Calculated properties

| crystal | space group | case | theory | remark | result | lab value |
|---|---|---|---|---|---|---|
| Ti2N2FBr | - | neutral nitrogen vacancy defect (site 2 of 2) in a sheet, 24-atom simulation cell | GGA-PBEsol | - | z_max − z_min of the atomic positions 4.903 Å; mean radial displacement of the defect's first coordination shell (positive outward) 0.103 Å; maximum host-atom displacement 0.109 Å | - |
| In2PSb | R-3m | - | PET-OMAD-S (machine-learned potential) | - | compression modulus 61 GPa | - |
| Tl2TiF6 | P-3m1 | (11-20) surface, 11.8 Å film | r²SCAN | - | calculated minimum direct energy gap 3.936 eV | - |
| HfVO4 | - | freestanding sheet | GGA-PBEsol | - | unit-cell edge length a 3.099 Å; unit cell dimension b 5.278 Å; avg. NN distance r_NN 1.974 Å; z_max − z_min of the atomic positions 1.960 Å; average bond length from Hf to its 6 closest atoms 2.075 Å | - |
| trigonal Cs4Au6S5 | #157 | neutral sulfur vacancy defect (3-fold site), 30-atom host supercell, chemical potentials taken from the elemental phases | GGA-PBEsol | - | ΔE_f 1.56 eV | - |
| thortveitite (Sc2Si2O7) | C2/m | (110) surface, 5.1 Å film | LDA | - | ionization potential 7.27 eV | - |
| thiospinel FeSc2S4 | - | - | MACE-MPA-0 (machine-learned potential) | - | E_f -1.39 eV/atom | - |
| monoclinic H4MnO2Cl2 | #12 | - | GGA-PBE | - | E_f -1.05 eV/atom | formation enthalpy = -261 kcal/mol (298 K) |
| LiGaS2 | Pna21 | (010) surface, 15.8 Å film | GGA-PBEsol | - | calculated minimum direct energy gap 2.890 eV | bulk LiGaS2 (Pna21): band gap = 4.15 eV |
| orthorhombic CoAgSn2 | #31 | (010) surface, 13.8 Å thick film | GGA-PBE | - | avg. NN distance r_NN 2.658 Å; slab thickness d between the centres of the outermost atoms 13.44 Å; minimum nearest-neighbour distance 2.578 Å | - |
| ScCoRh | Imma | - | GGA-PBE | - | density 7.629 g/cm^3; avg. NN distance r_NN 2.599 Å; average bond length from Co to its 6 closest atoms 2.482 Å | - |
| RuPdZnPb | P4mm | (110) surface, 11.4 Å film | PW91 | - | work function φ 4.39 eV | - |
| face-centered cubic copper | - | (111) surface, 8.4 Å thick film | r2SCAN+D3(BJ) | - | work function φ 4.77 eV | work function = 4.94 eV (single crystal, (111) face, clean surface) |
| Hf2ZrS6 | C2/m | - | GGA-PBE | doubtful | average electron effective mass 0.58 m0 | - |
| hexagonal Ir2RhCo9 | #189 | - | RPBE | - | DOS within ~0.4 eV of E_F 1.100 states/eV per atom; spin polarization P close to the Fermi level -31.24 %; maximum local spin moment 1.816 μB | - |
| Bi2Sb2Se5S | - | freestanding sheet | MACE-MPA-0 (machine-learned potential) | - | mixing enthalpy ΔH_mix with respect to BiSbS3 and BiSbSe3 in the same 2D structure 2.884 meV atom⁻¹ | - |
| rhombohedral CSi3 | #160 | (11-20) surface, 5.1 Å thick film | GGA-PBEsol | - | surface energy γ 1.24 J m⁻² | - |
| Zr2AlC MAX phase | - | boron substitutional on carbon, x_B = 25% | PW91 | doubtful: the average over energy may be far from the value at the Fermi level itself, and can even change the other way | DOS within ~0.4 eV of E_F 0.520 states/eV per atom | - |
| orthorhombic Fe2PtNi | #47 | (110) surface, 4.2 Å thick film | GGA-PBEsol | - | DOS within ~0.2 eV of E_F 1.107 states/eV per atom; spin polarization P close to the Fermi level -62.41 %; maximum local spin moment 2.982 μB | - |
| rhombohedral NaSbSeTe | #160 | (11-20) surface, 6.3 Å thick film | GGA-PBEsol | - | electron affinity 4.00 eV | - |
| ThCr2Si2-type BaNi2As2 | - | - | GGA-PBE | - | DOS within ~0.2 eV of E_F 0.761 states/eV per atom | - |
| trigonal ordered In0.5Ga0.5P | #156 | - | GLLB-SC | - | calculated minimum direct energy gap 1.400 eV | In0.5Ga0.5P (alloy, F-43m): band gap = 1.9 eV (298 K, direct, random alloy (disordered Ga/In)) |
| orthorhombic calcium manganate | #62 | (100) surface, 8.0 Å thick film | r²SCAN | not the ground state | net magnetization 0.60 μ_B/atom | - |
| trigonal ordered PbS0.5Se0.5 | #156 | (11-20) surface, 6.3 Å thick film | TPSS | - | ionization potential 4.56 eV | - |
| orthorhombic In2GaSb3 | #44 | (010) surface, 6.8 Å thick film | PBE+D3 | - | ionization potential 4.43 eV | - |
| icosahedral boron arsenide (B6As) | - | (10-11) surface, 9.7 Å thick film | GGA-PBEsol | - | ionization potential 5.46 eV | - |
| monoclinic HfNbO4 | #14 | (001) surface, 8.0 Å thick film | GGA-PBE | - | avg. NN distance r_NN 1.972 Å; slab thickness d between the centres of the outermost atoms 6.846 Å; minimum nearest-neighbour distance 1.861 Å | - |
| SnSiS2Se2 | P1 | - | GGA-PBEsol | - | density 3.859 g/cm^3; avg. NN distance r_NN 2.232 Å; unit-cell edge length a 6.201 Å; unit cell dimension b 6.299 Å; lattice parameter c 8.205 Å; average bond length from Si to its 4 closest atoms 2.206 Å | - |
| orthorhombic zirconium germanate | #22 | fluorine substitutional on oxygen (3-fold site), ε_biaxial = +1.5%, strain plane (110) in the ordered-cell basis, doping level 1/20 | LDA | - | substitution energy 0.67 eV | - |
| boron phosphide | - | neutral antisite boron on the phosphorus sublattice in a sheet, 32-site supercell, μ_P at the P-rich limit | GGA-PBE | - | ΔE_f 2.54 eV | - |
| Mg4I3Br5 | Cm | - | r2SCAN+rVV10 | doubtful: it includes the strain energy of another functional's geometry | E_f -1.74 eV/atom | - |
| tetragonal BaSc4Si3 | #123 | neutral silicon self-interstitial, 32-atom host supercell, chemical potentials taken from the elemental phases | PET-OMAD-S (machine-learned potential) | - | ΔE_f -1.12 eV | - |